Simulation summary

BaAu2In [R-3m, no. 166], neutral Au vacancy defect (VAu), 32 atoms/cell / r²SCAN / DOS within ~0.4 eV of E_F: 0.531 states/eV per atom